r²SCAN gives Y2CuInS4 in #63 an elastic modulus c44 of 24.3 GPa, an elastic modulus c55 of 30.2 GPa and an elastic modulus c66 of 41.5 GPa.
r2SCAN+rVV10 gives C5H9NS2 in #2 an elastic modulus c11 of 17.0 GPa, an elastic modulus c12 of 8.6 GPa, an elastic modulus c13 of 7.8 GPa, an elastic modulus c22 of 22.6 GPa, an elastic modulus c23 of 6.1 GPa and an elastic modulus c33 of 19.8 GPa.